First-principles data

Ga2AlCu4BS8 [C2]; GGA-PBEsol (remark: doubtful: it relaxed to a cell whose proportions differ from the given one's by over 8%); directionally averaged hole effective mass (harmonic mean): 0.731 m_e; enthalpy of mixing ΔH_mix from the I-4 end members Cu2AlGaS4 and Cu2GaBS4: 17.32 meV per atom
Ta2RuNiSn2 [I-42d]; r²SCAN; atomic volume: 18.7 Å³ per atom